Calculated properties

## cubic perovskite KZnF3 (space group Pm-3m), -2.4% uniaxial strain along [001], other dimensions held
GGA-PBE results
energy relative to the unstrained cell: 3.189 meV/atom
uniaxial stress, positive in tension: -3.163 GPa

## rock salt titanium carbide (space group Fm-3m), at p = 3 GPa
GFN1-xTB (tight binding) results
remark: without LO-TO splitting
highest zone-center phonon frequency: 393 cm-1

## Pd-Co compound PdCo2 (space group P-3m1)
GGA-PBE results
net magnetic moment: 1.3 μB/atom

## Ca-Pt compound CaPt5 (space group P6/mmm)
SevenNet-l3i5 (machine-learned potential) results
volume: 19 Å³/atom

## niobium molybdenum nitride NbMoN2 (space group Cm), biaxially strained by -1% in the (001) plane
PET-MAD-S 1.6 (machine-learned potential) results
volume: 10 Å³/atom

## α-silver orthovanadate, biaxially strained by -0.75% in the (001) plane
r²SCAN results
hole mass (harmonic mean over directions): 1.250 m_e
energy relative to the unstrained cell: 0.296 meV/atom
mean in-plane stress, positive in tension: -0.446 GPa

## copper(I) oxide (Cu2O) (space group Pn-3m), ε_[111] = -1.5%, uniaxial
rigid-ion Morse (force field) results
lowest optical phonon at the zone centre (negative if imaginary): -41.86 cm⁻¹

## platinum palladium silicide PtPdSi2 (space group Cc)
LDA results
density of states within about 0.4 eV of the Fermi level: 0.244 states/eV per atom
energy relative to the P21/m order: 2.989 meV/atom